First-principles data

## Ti₃MoAl₂ (Cmmm, orthorhombic)
DFT-PBEsol results
remark: without LO-TO splitting
top zone-centre optical mode: 377 cm^-1

## Hg3Zn3S4Se2 (P3m1)
Stillinger-Weber (force field) results
remark: without LO-TO splitting
top zone-centre optical mode: 445 cm^-1

## LiNbS₃ (Amm2, orthorhombic)
PET-OMAD-S (machine-learned potential) results
remark: without LO-TO splitting
top zone-centre optical mode: 445 cm^-1

## InBi (Fm3̄m, cubic)
DFT-PBEsol results
remark: without LO-TO splitting
top zone-centre optical mode: 97 cm^-1

## MgCdZn5O7 (R3m)
MACE-MPA-0 (machine-learned potential) results
remark: without LO-TO splitting
top zone-centre optical mode: 578 cm^-1

## Au4Ga3Bi3 (P3m1)
PET-OMAD-S (machine-learned potential) results
remark: without LO-TO splitting
top zone-centre optical mode: 166 cm^-1

## Sr₄N₂HBr (R3̄m, rhombohedral)
DFT-PBEsol results
remark: without LO-TO splitting
top zone-centre optical mode: 742 cm^-1

## ordered In₀.₅Ga₀.₅Sb (P4/mmm, tetragonal)
PET-OMat-S (machine-learned potential) results
remark: without LO-TO splitting
top zone-centre optical mode: 146 cm^-1

## Zr₆PdBi₂ (P6̄2m, hexagonal)
DFT-r2SCAN results
remark: without LO-TO splitting
top zone-centre optical mode: 205 cm^-1

## ordered W₁.₅Mo₁.₅Ni (P4mm, tetragonal)
DFT-PBEsol results
remark: without LO-TO splitting
top zone-centre optical mode: 257 cm^-1

## HgBe₃S₃Se (Pmm2, orthorhombic)
PET-OMat-S (machine-learned potential) results
remark: without LO-TO splitting
top zone-centre optical mode: 600 cm^-1

## AgCuMgSiS₄ (I4̄, tetragonal)
PET-OMAD-S+D3(BJ) (machine-learned potential) results
remark: without LO-TO splitting
top zone-centre optical mode: 507 cm^-1

## La₄YZr₃Bi₂Sb₂ (C2, monoclinic)
PET-OMat-S (machine-learned potential) results
remark: without LO-TO splitting
top zone-centre optical mode: 187 cm^-1

## Pb₂SnZnSe₄ (P4/mmm, tetragonal)
PET-MAD-S 1.6 (machine-learned potential) results
remark: without LO-TO splitting
top zone-centre optical mode: 188 cm^-1

## BaCaNH (P6₃mc, hexagonal)
DFT-PBEsol results
remark: without LO-TO splitting
top zone-centre optical mode: 1031 cm^-1

## In7P2As3Sb2 (R3m)
PET-OMat-S (machine-learned potential) results
remark: without LO-TO splitting
top zone-centre optical mode: 290 cm^-1